At the RPBE//r2SCAN+rVV10 level, an inhibitor layer of butanoic acid (bound by nPrCOOH → C4H7O2* + ½ H2) on bare ruthenium(0001) (1.57 nm² cell) (remark: r2SCAN+rVV10 missed its lab check on layers' densities and losses) shows a saturated surface coverage, with filling stopped when sites run out or the energy gain per further molecule is more than 1.3 eV below that of the first of 5.7 molecules per nm².
At the r2SCAN+rVV10 level, an inhibitor layer of butanoic acid (bound by nPrCOOH + OH* → C4H7O2* + H2O) on amorphous SiO2 surface bearing 4.1 OH groups per nm² (1.45 nm² cell) (remark: this method missed its lab check on layers' densities and losses; one patch of a glass that a learned potential made; the slab has a lower form) shows a saturated surface coverage, with filling stopped when sites run out or the energy gain per further molecule is more than 0.7 eV below that of the first of 3.4 molecules per nm².
According to rev-vdW-DF2//r2SCAN+rVV10, an inhibitor layer of imidazole (bound by imidazole → imidazole*) on amorphous Al2O3 surface bearing 7.2 OH groups per nm² (1.11 nm² cell) (remark: r2SCAN+rVV10 missed its lab check on layers' densities and losses; one more molecule would fit; one patch of a glass that a learned potential made; the slab has a lower form) has a saturated surface coverage, with filling stopped when sites run out or the energy gain per further molecule is more than 0.5 eV below that of the first of 0.9 molecules per nm².
At the ωB97M-V//r2SCAN+rVV10 level, an inhibitor layer of methanethiol (bound by MeSH + OH* → CH3S* + H2O) on amorphous HfO2 with 6.7 OH per nm² (1.19 nm² cell) (remark: r2SCAN+rVV10 missed its lab check on layers' densities and losses; one patch of a glass that a learned potential made) shows a saturated surface coverage, with filling stopped when sites run out or the energy gain per further molecule is more than 0.5 eV below that of the first of 3.3 molecules per nm².